DFT results

[DFT-PBEsol] Ir3Ca2As4 (P4mm, tetragonal), +0.75% [001] uniaxial strain: ΔE vs. the undeformed cell = 0.350 meV per atom, stress along the uniaxial loading direction (positive for tension) = 0.775 GPa
[SevenNet-0 (machine-learned potential)] Au2In2Sb (P-3m1), -2% biaxial strain in the (0001) plane: ΔE vs. the undeformed cell = 2.457 meV per atom, mean in-plane stress σ∥ (positive = tensile) = -0.771 GPa
[MACE-MPA-0 (machine-learned potential)] Sc5PSe4 (I4/m, tetragonal), +1.6% [100] uniaxial strain: ΔE vs. the undeformed cell = 1.855 meV per atom, stress along the uniaxial loading direction (positive for tension) = 1.787 GPa
[rev-vdW-DF2] monoclinic As2Te3, (100) biaxial strain, ε = -2.4%: ΔE vs. the undeformed cell = 8.718 meV per atom, mean in-plane stress σ∥ (positive = tensile) = -2.057 GPa
[rigid-ion Morse (force field)] Cu2SrO2 (I4_1/amd, tetragonal), +2% biaxial (001) strain at constant perpendicular cell length (remark: doubtful: it relaxed to a cell whose proportions differ from the given one's by over 8%): ΔE vs. the undeformed cell = 3.771 meV per atom, mean in-plane stress σ∥ (positive = tensile) = 2.095 GPa
[DFT-r2SCAN] ordered Cs0.75Na0.25Te (Immm, orthorhombic), -0.8% [001] uniaxial strain: ΔE vs. the undeformed cell = 0.235 meV per atom, stress along the uniaxial loading direction (positive for tension) = -0.176 GPa
[PET-OMAD-S (machine-learned potential)] Nb2HfSi2C5 (R3m, rhombohedral), (0001) biaxial strain, ε = -4.5%: ΔE vs. the undeformed cell = 57.61 meV per atom, mean in-plane stress σ∥ (positive = tensile) = -16.53 GPa
[DFT-PBEsol] LiMgIr4Sn4 (Pmm2), +0.75% biaxial strain in the (001) plane (remark: doubtful): ΔE vs. the undeformed cell = 0.980 meV per atom
[rVV10] C14H14N4O4 (P-1, triclinic), (100) biaxial strain, ε = +1.5%: ΔE vs. the undeformed cell = 0.168 meV per atom, mean in-plane stress σ∥ (positive = tensile) = 0.139 GPa
[SevenNet-0 (machine-learned potential)] ZnCu6Ni (P4/mmm, tetragonal), (001) biaxial strain, ε = -0.75%: ΔE vs. the undeformed cell = 0.466 meV per atom, mean in-plane stress σ∥ (positive = tensile) = -0.853 GPa
[r2SCAN+rVV10] Sn3HfSSe7 (Cm), +1% uniaxial strain along [010], other dimensions held: ΔE vs. the undeformed cell = 0.969 meV per atom, stress along the uniaxial loading direction (positive for tension) = 1.187 GPa
[GFN1-xTB (tight binding)] hexagonal BN, -2.4% [1-100] uniaxial strain: ΔE vs. the undeformed cell = 13.19 meV per atom, stress along the uniaxial loading direction (positive for tension) = -19.24 GPa
[MACE-MPA-0 (machine-learned potential)] C15b Laves phase SnCu4Mg, uniaxially strained by -2.25% along [001], zero transverse strain: ΔE vs. the undeformed cell = 3.416 meV per atom, stress along the uniaxial loading direction (positive for tension) = -3.384 GPa
[PET-OMAD-S (machine-learned potential)] Ir2SrSi2 (I4/mmm, tetragonal), -3% [100] uniaxial strain: ΔE vs. the undeformed cell = 10.95 meV per atom, stress along the uniaxial loading direction (positive for tension) = -6.349 GPa
[AM05] Ba2TiSnO6 (Fm-3m), -2.25% biaxial strain in the (001) plane: ΔE vs. the undeformed cell = 14.81 meV per atom, mean in-plane stress σ∥ (positive = tensile) = -8.254 GPa
[MACE-MPA-0 (machine-learned potential)] chalcopyrite SnZnSb2, -3% biaxial (110) strain at constant perpendicular cell length: ΔE vs. the undeformed cell = 20.91 meV per atom, mean in-plane stress σ∥ (positive = tensile) = -3.740 GPa